G0W0@ωB97X-D3(BJ)//ωB97X-D3(BJ) gives gaseous Sn(NHMe)(NEtMe) (name: (ethylmethylamido)(methylamido)tin) an IE of occupied level 1, numbered from the top with degenerate levels merged of 7.9 eV. LDA gives wurtzite GaN co-doped with Mg (16.7% of cation sites) and Ti (16.7% of cation sites) ((0001) epitaxial film, -2% biaxial strain, alloy modeled by one Ga32Mg8Ti8N48 SQS, polarization reversal of 48 formula units along the lowest path found without constraints) (remark: not checked against measurements) a barrier height for polarization switching of 103.1 meV per formula unit. HSE06 gives a near-interface interstitial H atom in the pseudomorphic Al0.5Ga0.5N-on-GaN(0001) stack (2.4 Å into the Al0.5Ga0.5N from interface 1, the Ga face, (0001), of GaN against Al0.5Ga0.5N, bonded to 1 N at charge +1, bonded to 1 Al + 2 Ga at charge -1) (remark: one site in one model; this method missed its lab check; includes rebonding) a mass-weighted displacement ΔQ between charge states +1 and -1 of 7.1 amu^½ Å. HISS predicts that V_As with H added near the fully strained In0.5Ga0.5As/InP(001) interface (0.8 Å deep in In0.5Ga0.5As, measured from interface 1) (remark: one site in one model; shallow levels aren't counted; its depth differs with its charge) has a charge state with minimum formation energy at the In0.5Ga0.5As VBM of 2 e and a stable charge q at the In0.5Ga0.5As conduction-band edge Fermi level position of 0.00 e. HSE06 predicts that a defect pair of a substitutional C impurity at the Al site and an O monovacancy in sapphire (Al2O3) (spin magnetic moments of 1 and 2 μB in charge states 0 and -1, respectively) (remark: it has rearranged away from the named sites; one charge is never the lowest (negative U); the same atoms are lower as another defect; such values missed their lab check) has an E(q = 0, R_eq of q = -1) − E(q = 0, R_eq of q = 0) of 2.02 eV and an E(q = -1, R_eq of q = 0) − E(q = -1, R_eq of q = -1) of 3.75 eV. HSE06 gives a defect pair of a substitutional Ga impurity at the Si site and a substitutional S impurity at the C site in 4H-SiC (4H polytype, charge 0, spin 1/2, on the hexagonal site of C and the hexagonal site of Si, about C1 symmetry, nucleus: Si with 4 C at 1.87 to 1.89 Å, 3.1 Å from the atom with the most spin) (remark: may not be the lowest state of this charge; the cell is far too small for this state; sensitive to the k-mesh) a Voronoi atomic spin population ρ of 0.016 electrons, a l = 0 projected spin population in the atom's PAW sphere of 0.004 electrons, a p-projected spin magnetization within the atom's PAW sphere of 0.003 electrons and a d-projected spin magnetization within the atom's PAW sphere of 0.002 electrons. r2SCAN predicts that a Zn atom (bonded to 4 O; 2.78 Å from the defect) at interstitial H (charge -1; as H on metal; nearest metals Zn at 1.8 Å, Zn at 1.8 Å, Zn at 2.6 Å, Zn at 2.8 Å and Zn at 2.8 Å) in amorphous gallium zinc oxide with an atomic Ga:Zn ratio of 1:5 (remark: not checked against measurements; a learned potential made the glass; usually not the lowest form at this charge; without the cell's charged background, about 0.2 eV higher per unit of positive charge; with the core hole its sign may differ) has an initial-state Zn 1s core-level binding energy shift relative to the Zn average in the defect-free film of -0.56 eV and a ΔE_B(Zn 1s, initial state) with respect to the same site in the defect-free cell of -0.10 eV. rev-vdW-DF2 predicts that the elementary step Hf(NH)F4* → Hf(NH)F3* + F* at the Hf/N-terminated (100) surface of HfN (remark: this method missed its lab check) has an intrinsic activation energy of the surface step, from the adsorbed reactant of 1.26 eV. RPBE gives an unsaturated As bond with As, Ga and In back-bonds, one each, near the interface of Al2O3 on As-terminated In0.5Ga0.5As(001) (1.3 Å into the In0.5Ga0.5As from interface 1, the upper As-terminated (001) face of In0.5Ga0.5As against Al2O3, total charge 0, reaction: among the atoms of As-H + HCl, a step that breaks As-H and As-H and forms H-H) (remark: one path at one site in one model; a more direct path may be much lower; not checked against measurements) a ΔE‡ (forward) of 1.65 eV and a reverse energy barrier of 1.07 eV. r²SCAN + harmonic transition-state theory predicts that a-Y2O3/a-SiO2 interface with a nearby oxygen vacancy (1.3 Å into the amorphous Y2O3 from interface 1, total charge 0, reaction: among the atoms of the O vacancy + H2, a step that breaks Y-O, Y-H, Y-O and Y-H and forms Y-H, Y-O, Y-H and Y-H) (remark: one path at one site in one model; a more direct path may be much lower; an end point may not be fully relaxed; more than one step, with one saddle converged; the path dips below its end; only H's modes are counted, with one too many at the saddle; no tunnelling; not checked against measurements) has a kinetic isotope effect on the reverse rate constant, k_H/k_D, at 125 °C of 1.3 and a kinetic isotope effect on the reverse rate constant, k_H/k_D, at 400 °C of 1.1. B2GP-PLYP-D3(BJ)//ωB97X-D3(BJ) gives gaseous SiF3(hmds) (name: (bis(trimethylsilyl)amino)trifluorosilane) (remark: not checked against measurements) a vertical ionization potential of 9.63 eV and a first adiabatic ionization energy of 9.05 eV. rev-vdW-DF2 predicts that the reaction SiH2Cl2* → SiHCl2* + H* on Si-terminated PtSi(011) (axes b < a < c) precovered with 3.8 CH3 per nm² (1.58 nm² of surface per periodic cell) (remark: not checked against measurements) has a reaction energy with each species adsorbed separately of -1.28 eV. DD-PBE0 on HSE06 geometries predicts that Ag on Mg's site in MgO [Fm-3m] (charge 0, spin 1/2, about D4h symmetry, nucleus: Ag with 6 O at 2.14 to 2.26 Å, part of the defect and with the most spin) (remark: transition-metal guests' couplings missed their lab check; the orbital term is left out, and may be large) has a ¹⁰⁷Ag isotropic hyperfine parameter A_iso of 110 MHz and a (A_∥ − A_iso)/2 for ¹⁰⁷Ag of -38.1 MHz. G0W0@ωB97X-D3(BJ)//ωB97X-D3(BJ) predicts that gaseous cyclohexene has an IE of occupied level 1, numbered from the top with degenerate levels merged of 9.3 eV, an IE of occupied level 2, numbered from the top with degenerate levels merged of 11.1 eV, an IE of occupied level 3, numbered from the top with degenerate levels merged of 11.5 eV, an IE of occupied level 4, numbered from the top with degenerate levels merged of 11.9 eV, an IE of occupied level 5, numbered from the top with degenerate levels merged of 13.4 eV and an IE of occupied level 6, numbered from the top with degenerate levels merged of 13.4 eV. r2SCAN predicts that cubic rocksalt (B1) AlN with gallium and yttrium substituting 12.5% and 12.5% of the cations, respectively (fully relaxed, single Al36Ga6Y6N48 SQS) (remark: the same calculation in r2SCAN+rVV10 missed its lab check) has an energy relative to the wurtzite phase of 434.3 meV per formula unit. r2SCAN gives a Zn atom (bonded to 4 O; 3.32 Å from the defect) at an O vacancy with one H 2.7 Å away (charge -1; as H on metal; the missing O was bonded to 1 Ga and 2 Zn; the metals nearest to the vacant site are Ga at 1.4 Å, Zn at 1.8 Å, Ga at 2.9 Å, Zn at 3.4 Å and Ga at 3.7 Å) in amorphous InGaZnO4 of low density (5.53 g/cm³) (remark: not checked against measurements; a learned potential made the glass; metals trap two of the electrons, and in HSE06 such forms are almost never as stable as charge +1; without the cell's charged background, about 0.2 eV higher per unit of positive charge; with the core hole its sign may differ) an initial-state Zn 1s core-level binding energy shift relative to the Zn average in the defect-free film of 0.10 eV and a ΔE_B(Zn 1s, initial state) with respect to the same site in the defect-free cell of -0.03 eV. r2SCAN gives an O atom (bonded to 1 In, 1 Ga and 2 Zn; 3.59 Å from the defect) at interstitial H (charge -1; as a hydroxyl; nearest metals Zn at 2.4 Å, Ga at 2.4 Å, In at 2.7 Å, Zn at 2.8 Å and Zn at 2.8 Å) in amorphous In-Ga-Zn-O (In:Ga:Zn = 1:3:2) (remark: such values missed their lab check; a learned potential made the glass; metals trap two of the electrons, and in HSE06 such forms are almost never as stable as charge +1) a ¹⁷O C_Q of -2.83 MHz and a η_Q of 0.67. PBEsol on rescaled r²SCAN geometries gives cleavage fracture along a (111) sheet of H_i defects in Rh [Fm-3m] (H areal density 31.98 nm⁻², i.e. 2 per 2D primitive cell, uncharged cell, interlayer spacing 2.19 Å at the cut) (remark: not checked against measurements; the guests' form in the crystal is probably only metastable) a change in rigid work of separation per H atom relative to the pure crystal of -0.36 eV, a maximum traction under rigid separation (estimated at the r2SCAN peak-traction opening) of 25.8 GPa and a relative change in maximum cleavage stress with respect to the pristine crystal, estimated at the separation where the r²SCAN traction peaks of -31.6 %. PBEsol gives the band of the Hf-O stretch of O bonded to Hf and three Zr (mixed with the Zr-O stretch of O bonded to Hf and three Zr; Hf-O stretch of OH bonded to Hf and two Zr; one mode per cell) at the reacting site after the step O-HfCl3* + H2O → O-HfCl2(OH)* + HCl (earlier: HfCl4 binds at O-H and loses Cl as HCl) on hydroxyl-covered monoclinic ZrO2(-111) with 4.5 bridged OH groups per nm² (cell covering 1.3 square nanometres) (remark: not checked against measurements; the product may have lower forms; less sure, as it couples to atoms that were held; rough, from few k-points) an absolute IR intensity A per cell (E ∥ surface, both directions summed) of 40 km/mol. rev-vdW-DF2 predicts that the band of the scissor of CH2 bonded to C and Si (one mode per cell) at the reacting site after the step O-H* + Si(nPr)Cl3 → O-Si(nPr)Cl2* + HCl on hydroxylated monoclinic HfO2(-111) slab carrying 2.3 bridging and 2.3 terminal OH groups per square nanometer (cell covering 1.3 square nanometres) (remark: such values missed their lab check in r2SCAN+rVV10; the product may have lower forms) has an ω_harm of 1391 cm-1. transition-state theory on PBEsol with r²SCAN+rVV10's prefactor predicts that a lone cobalt adatom on a pseudomorphic Au monolayer film on Ru(0001) (remark: not checked against measurements; the added element's arrangement is assumed) has a single-path hopping rate in the most favourable direction at 25 °C of 5.5e+10 s⁻¹ and a single-path hopping rate in the most favourable direction at 100 °C of 1.2e+11 s⁻¹. BEEF-vdW on rescaled rev-vdW-DF2 geometries gives inward diffusion of H at the Al-terminated NiAl(100) surface (the most weakly bound atom of an adsorbed layer of 10.6 H atoms/nm² (7 per cell), with the others left on the surface, from its most stable site up to 2.15 Å deep to that 2.15 to 4.3 Å deep) (remark: not checked against measurements) an overall energy barrier without zero-point correction of 0.82 eV. PBEsol on HSE06 geometries predicts that a defect pair of a substitutional Zn dopant and Co in an interstitial position in diamond cubic Si (charge -1, spin 1, about C3v symmetry, nucleus: Si with 4 Si at 2.35 to 2.36 Å, 4.6 Å from the atom with the most spin, mean of 3 alike) (remark: the isotropic part lacks core polarization) has an isotropic part of the ²⁹Si hyperfine tensor of -1.99 MHz and an anisotropic ²⁹Si hyperfine constant b (A∥ = a + 2b) of -0.54 MHz. r²SCAN+rVV10 on rescaled rev-vdW-DF2 geometries predicts that one B atom filling a single Ti vacancy 3.1 Å beneath the Si/Ti-terminated (210) facet of TiSi (cell axes ordered b < c < a, B displaced from the lattice site after relaxation) (remark: the same calculation in rev-vdW-DF2 missed its lab check on pure metals; metastable, as the impurity lies lower away from the site) has a ΔE for host + BH3(g) → host with B in place of one Ti + 3/2 H2(g) + Ti(s) of 3.80 eV and an E_seg (vs. equivalent site 5.1 Å deep, negative when this site is preferred) of 0.72 eV. PBEsol gives tetragonal (P42/nmc) HfO2 with Sc on 6.25% of the cation sites and Mo on 3.12% of the cation sites (stress-free, one quasi-random Hf29Sc2MoO64 cell) (remark: the same calculation in r2SCAN+rVV10 missed its lab check) an ε_r^S (static, mean) of 62.4, a minimum principal value of the static relative permittivity tensor at fixed strain of 19.7, an intermediate principal static dielectric constant (strain-clamped) of 79.8 and a largest principal static relative permittivity ε^S of 87.6. LAK on r²SCAN geometries gives an O atom (bonded to 3 In and 1 Zn at 2.09 to 2.21 Å) in amorphous indium zinc oxide with an atomic In:Zn ratio of 1:1 (non-defective cell, melt-quench realization 7) (remark: such values missed their lab check; a learned potential made the glass) a ¹⁷O C_Q of -2.63 MHz. HSE06 predicts that •Ge(Ge)_3 with added F near the interface between nitrided GeO2 and Ge(001) (depth in Ge = 0.9 Å, relative to interface 2) (remark: one site in one model; the site was built around H, so may be tight; a lower structure may be missing; not checked against measurements) has a passivation energy relative to F2 molecules (negative if exothermic) with the Fermi level at Ge midgap of -3.26 eV and a reaction energy ΔE of defect + HF → passivated defect + 1/2 H2 (Fermi level at Ge midgap, negative when exothermic) of -0.36 eV. r2SCAN predicts that an N vacancy near the Si3N4/GaN interface, polar faces of GaN (depth 2.2 Å in a-Si3N4 from interface 2 with the N face (000-1) of GaN, site with 3 Si neighbours, E_F = E_V(GaN), referenced to isolated N2 molecules) (remark: one site in one model; its rebonding leaves an atom further out short of a bond; not converged with the cell's size; not checked against measurements) has a formation energy (q = +2) of -1.11 eV. transition-state theory on r²SCAN+rVV10 with RPBE's prefactor gives a single Zr adatom on Ni(100) (remark: this method missed its lab check on barriers; the adatom is metastable, as it's lower once it enters or rearranges the surface) a single-path hopping rate in the most favourable direction at 25 °C of 10000 s⁻¹, a single-path hopping rate in the most favourable direction at 100 °C of 480000 s⁻¹, a single-path hopping rate in the most favourable direction at 250 °C of 3.8e+07 s⁻¹ and a single-path hopping rate in the most favourable direction at 400 °C of 4.4e+08 s⁻¹. LAK on r²SCAN geometries gives InAlP2 (P-4m2) with 1.56% of the P sites occupied by Se (3.4×10²⁰ cm⁻³) (neutral dopants arranged periodically in an ordered alloy, fixed undoped r2SCAN cell, without spin-orbit interaction) (remark: the same calculation in HSE06 missed its lab check; the sampled k-points may miss some valleys) a conductivity effective mass of the undoped host with an equal electron concentration in jellium of 0.453 m₀ and an unscreened ħω_p (undoped host, same electron count, jellium background) of 1.02 eV. RPBE//r²SCAN+rVV10 predicts that the reaction GaCl3* + N2H4(g) → GaCl3(N2H4)* at a top Ga atom (originally bonded to 3 O) on pristine β-Ga2O3(010) (simulation cell with a 1.37 nm² cross-section parallel to the surface) (remark: not checked against measurements; a state may be metastable; the surface is metastable, as it has a lower form) has a ΔE_uptake of the ligand of -0.73 eV. HSE06 predicts that Al on Zn's site near the interface of amorphous Al2O3 on amorphous InGaZn4O7 (2.4 Å into the amorphous InGaZn4O7 from interface 2, at a site bonded to 4 O) (remark: one site in one model; shallow levels aren't counted) has a stable charge state q for any E_F in the a-InGaZn4O7 gap of 1 e.